Computed values

Calculations on the etch step (*O)(*Si)(*SiCl)SiCl + HCl(g) → (*O)(*Si)SiCl2 + *SiHCl (HCl breaking the Si-Si dimer bond; O inserted in one of its back bonds) on Si(100)-(2×1), with one Cl on each dimer atom (1.18 nm² cell) with rev-vdW-DF2//r2SCAN+rVV10 (remark: not checked against measurements) yield an adsorption energy before reaction (negative if bound) of -0.15 eV and a reaction energy (from the separated reactants to the product) of -0.52 eV.

Calculations on the reaction Fe(CO)5 → Fe(CO)4* + CO (neutral ligand's displacement) on α-cristobalite SiO2(101) with 4.9 single silanols per nm² (1.63 nm² cell) with HSE06-D3(BJ)//r2SCAN+rVV10 (remark: not checked against measurements) yield an adsorption energy before reaction (negative if bound) of -0.58 eV, a reaction energy (from the separated reactants to the separated products) of 0.85 eV, a reaction energy (from the separated reactants to the adsorbed products, before desorption) of 0.58 eV and a desorption energy of the gaseous product of 0.27 eV.